DFT results

Formula, Symmetry, System, Method, Remark, Result
amorphous InGaZnO₄, -, "In atom (bonded to 6 O; 2.63 Å from the defect) at interstitial H (charge +1; as a hydroxyl; nearest metals Zn at 2.5 Å, Zn at 2.5 Å, In at 2.6 Å, In at 2.8 Å and In at 3.1 Å)", r2SCAN, "not checked against measurements; a learned potential made the glass; includes a lasting rearrangement of the glass; without the cell's charged background, about 0.2 eV higher per unit of positive charge; with the core hole its sign may differ", "initial-state In 1s core-level shift (CLS) from the mean In binding energy in the defect-free film 0.29 eV; initial-state contribution to the In 1s binding energy shift, referenced to the same atom with no defect present 0.38 eV"
borophosphosilicate glass with three B and two P to 14 Si (modelled as Si28B6P4O75), -, "one Cl2 molecule, at one cell's bottleneck, in a ring of 7 Si, 3 B, 1 P and 11 O atoms, centred 1.73 Å from the nearest atom of the undisturbed glass, closest contact Cl to B 2.62 Å", transition-state theory on r²SCAN+rVV10, not checked against measurements; the glass is a bond-switching model; bonds of the glass change; may hold only below about 10^5 Pa; uncertain by an order of magnitude or more; a real film may be far more permeable, log10 of that cell's dilute-gas permeability in mol/(m s Pa) at 25 °C -43.4
zinc-blende GaAs, F-43m, "B on Ga's site next to a vacancy of As, charge +1, atom: As with 1 B at 2.05 Å and 3 Ga at 2.51 to 2.52 Å, 2.1 Å from the defect", HSE06 ΔSCF on r²SCAN geometries, such values missed their lab check; one k-point can split like atoms by about 0.3 eV, ΔE_B(As 3d) relative to the perfect crystal 0.56 eV
diamond-cubic Ge, -, "Rh_Ge defect, at the measured lattice, charge +1, atom: Rh with 4 Ge at 2.37 to 2.38 Å, part of the defect", r2SCAN, -, ground-state q_Bader(Rh) -0.49 e
"hydroxylated monoclinic HfO2(-111), with 2.3 terminal OH and 2.3 bridging OH per nm²", -, "reaction O-H* + MoO2Cl2 → O-MoO2Cl* + HCl (first ligand exchange), 1.31 nm² cell", r²SCAN+rVV10, -, "zero-point energy correction to the adsorption energy before reaction 0.05 eV; ZPE correction to the reaction energy, separated reactants → separated products -0.10 eV"
"bond-breaking step CH₃OH* → CH₂OH* + H* on fluorine-precovered molybdenum (110), 7.1 F nm⁻²", -, periodic surface cell of 1.12 square nanometres, rev-vdW-DF2, "this method missed its lab check on clean surfaces' barriers; the barrier may be too high, as the path starts above the reactants' lowest state; the layer rearranges into a higher form than its reference, and a lower one may exist", "activation energy (E_a) relative to the adsorbed reactant state 1.01 eV; transition-state destabilization relative to the clean surface, both energies referenced to the gas (positive = less stable) 0.23 eV"
Ru, P6₃/mmc, "close-packed steps, alternately of type A and type B, between (0001) terraces, non-reconstructed, one atomic layer in height", RPBE on rescaled PBEsol geometries, not checked against measurements; not converged with the slab's thickness or the k-mesh; not resolved from the numerical error, A in the step energy per length β(w) = β_0 + A/w² (w = terrace width) 180 meV Å
amorphous In2O3, -, "In atom (neighbours O at 2.08, 2.08, 2.21 and 2.37 Å; nearest metal In at 3.06 Å; 2.01 Å from the defect) with the most spin in its sphere at an O vacancy (charge +1; the missing O was bonded to 4 In; nearest metals In at 2.0 Å, In at 2.3 Å, In at 2.4 Å, In at 2.8 Å and In at 4.0 Å)", HSE06 on r²SCAN geometries, a learned potential made the glass; it may ionize in a larger cell; this form is never the stable one in HSE06, site-projected s spin magnetisation (PAW sphere) 0.127 electrons; p-orbital spin population in the atom's PAW sphere 0.067 electrons; d-projected spin population within the atomic PAW sphere 0.004 electrons
(21-30) 180° domain wall in wurtzite Ga₀.₅₆₅Sc₀.₄₃₅N, -, "an IDB* broken by a kink at every 2.5 cells, which steps forward by shifting these kinks along, for one random draw of 216 sites with no configurational averaging", LDA on r²SCAN+rVV10 geometries, not checked against measurements, domain wall energy 212 mJ/m²
CH on S's site in free-standing monolayer 1T-HfS2, -, -, rev-vdW-DF2, such values missed their lab check, E(+1/-1) - E_VBM 0.24 eV; E_CBM - E(+1/-1) 0.98 eV; (+1/-1) charge transition level relative to the vacuum level -6.27 eV
amorphous indium-gallium oxide (3:1 In:Ga), -, "O atom (of a hydroxyl; neighbours In at 2.19 Å (which has 6 O), In at 2.29 Å (6 O), In at 2.33 Å (6 O); H at 0.992 Å; 0.99 Å from the defect) at interstitial H (charge +1; as a hydroxyl; nearest metals In at 2.7 Å, In at 2.8 Å, In at 2.8 Å, In at 3.0 Å and In at 3.0 Å)", HSE06 ΔSCF on r²SCAN geometries, "a learned potential made the glass; includes a lasting rearrangement of the glass; without the cell's charged background, about 0.2 eV higher per unit of positive charge", O 1s core-level binding energy shift relative to the O average in the defect-free film 1.03 eV
the fcc Rh(111) / about 5 Å of melt-quenched TiN / fcc Rh(111) junction, -, "the lowest in energy of 3 small samples, listed from the bottom up, close-packed rows parallel, the two leads aligned", LAK + Landauer transport, the same calculation in r2SCAN missed its lab check on sharp joins of pure metals; a learned potential made the glass; the film has reacted with the leads, "specific resistance 3.54 fΩ m²; ⟨R⟩, average electron reflection probability 88.8 %; G/A (Landauer) 0.2510 ×10¹⁵ S/m²"
wurtzite Al₀.₇₅Sc₀.₂₅N in which Be replaces 18.8% of the cations and 6.25% of the N sites are left vacant for charge compensation, -, "relaxed lattice parameters and positions (zero stress), one Al₂₇Sc₁₂Be₉N₄₅ SQS, no configurational averaging", PBEsol, the same calculation in r2SCAN+rVV10 missed its lab check, high-frequency dielectric constant perpendicular to the c axis 5.23; optical dielectric constant along the c-axis 5.55
protonolysis reaction MoOCl₃(g) + HI(g) → MoOCl₂I(g) + HCl(g), -, -, transition-state theory with Eckart tunneling on PW6B95-D3(BJ)//ωB97X-D3(BJ), the same calculation in ωB97M-V missed its lab check on rates, log10 of the high-pressure-limit rate constant (cm³ molecule⁻¹ s⁻¹) at 100 °C -13.3; log10 of the high-pressure-limit rate constant (cm³ molecule⁻¹ s⁻¹) at 200 °C -13.3; log10 of the high-pressure-limit rate constant (cm³ molecule⁻¹ s⁻¹) at 300 °C -13.3; log10 of the high-pressure-limit rate constant (cm³ molecule⁻¹ s⁻¹) at 400 °C -13.3
α-quartz SiO2(0001) with 9.7 geminal silanols per nm², -, "reaction O-H* + SiMe3(NMe2) → O-SiMe3* + HNMe2 (first ligand exchange), 1.44 nm² simulation cell", rev-vdW-DF2//r²SCAN+rVV10, not checked against measurements, "E_ads of the unreacted molecule (negative = bound) -0.74 eV; energy of the separated products relative to the separated reactants -0.76 eV; pre-desorption reaction energy, from separated reactants to adsorbed products -1.06 eV; E_des of the gaseous product 0.30 eV"
bare α-Al2O3(0001), -, "ordered monolayer of the sulfonic acid C8H18O3S (R-SO3H → RSO3* + H*, R = octyl, H* on a surface anion), 2.56 molecules per nm², 1 per cell", r²SCAN+rVV10 on rev-vdW-DF2 geometries, this kind of calculation missed its lab check; such changes were mostly too negative, WF shift vs. uncoated substrate (flat-band vacuum-level step) -0.28 eV
tantalum carbide TaC, Fm-3m, "random substitution of tantalum by ruthenium, 24% of Ta sites, equivalent to 12.0 per 100 total lattice sites", LDA on PBEsol geometries, -, DOS at E_F 0.28 states/(eV atom)
gas-phase reaction MoF3 → MoF2 + F, -, -, PBE0-D3(BJ), -, "heat of reaction, ΔH, at 298 K 517.1 kJ mol⁻¹; reaction entropy at 298 K and 1 bar 138 J/(mol K)"
WC-type TaN, -, "v_N-O_N, in the most stable geometry along its diffusion pathway", r2SCAN, a rival form or path lies close; a doubtful electronic state; not checked against measurements, relaxation volume ΔV_rel 0.3 Å3
gas-phase dissociation GaCp → Ga + Cp, -, -, PBE0-D3(BJ)//ωB97X-D3(BJ), not checked against measurements, D_0 3.60 eV
unsupported 8-cation-layer (011) slab cleaved from ferroelectric o-ZrO₂ (Pca21), -, "polar axis [001], no adsorbates, faces labeled by the initial (as-cut) polarization direction", r²SCAN on r²SCAN+rVV10 geometries, "not checked against measurements; the film left that phase as it relaxed, and what it became depends on the search", "surface excess energy per unit area relative to the parent crystal, averaged over both sides 1.299 J/m^2; E_rel (reference: bulk monoclinic P21/c) 433.5 meV per cation; electron potential energy in vacuum outside the positive polar surface minus that outside the negative one 0.00 eV"
diamond cubic Si, -, "O_Si defect, minimum-energy configuration at every charge state", DD-r²SCAN, -, "relaxation volume at charge -1, Fermi level at the top of the valence band -11.3 Å3; relaxation volume ΔV_rel of the -1 charge state, Fermi energy at the conduction band edge -8.6 Å3; minimum dE_f/dε over defect orientations for biaxial tensile strain in the (001) plane, q = -1, E_F at the VBM 16 meV/%; biaxial strain coefficient of the defect formation energy ((001) plane, tensile positive), highest value over all orientations, charge state -1, Fermi energy at the valence-band edge 232 meV/%; minimum ∂E_form/∂ε over orientations, uniaxial tension along [110] with lateral relaxation, charge state -1, Fermi level at E_v 8 meV/%; formation energy change per unit tensile strain under [110] uniaxial stress, highest value over orientations, q = -1, E_F at the valence band maximum 168 meV/%"
gas-phase reaction Pt(CH3)2(CO)2 → Pt(CO)2 + C2H6, -, -, transition-state theory on r²SCAN-D4//PBE0-D3(BJ) with Lindemann falloff, the same calculation in ωB97M-V missed its lab check on main-group rates, log10 of the rate constant in s⁻¹ at 300 °C in 100 Pa of N₂ -4.3
gaseous WF2Cl2, -, name: dichlorodifluorotungsten, binary-encounter-Bethe (BEB) theory on Hartree-Fock orbitals with an ωB97M-V threshold, not checked against measurements; Hartree-Fock's electronic state may differ from DFT's, total electron impact ionisation cross-section at 10 eV 0.167 Å²; total electron impact ionisation cross-section at 12 eV 0.442 Å²; total electron impact ionisation cross-section at 15 eV 1.13 Å²; total electron impact ionisation cross-section at 20 eV 3.41 Å²; total electron impact ionisation cross-section at 30 eV 7.16 Å²; total electron impact ionisation cross-section at 50 eV 10.5 Å²